Calculated properties

formula  system  method  remark  result
(0001)-oriented AlN with three-quarters of a monolayer of fluorine atoms, referenced to the topmost aluminum layer  F atom (bonded to Al of the surface) of reacted CF2 (split into C (on Al and N) and 2 × F (on Al)), adsorbed at a surface density of 1.00 × 10¹⁴ per cm²  r2SCAN+rVV10  the slab has an unscreened polarization field; other products may be lower  F–Al bond length to the surface 1.69 Å; height z (z = 0 at the top heavy atom of the adsorbate-free surface) -0.1 Å
α-Al₂O₃  F at the O position, C1-symmetric defect with net charge -1  HSE06 at r2SCAN's lattice  -  d_min(F–Al) at the defect 1.736 Å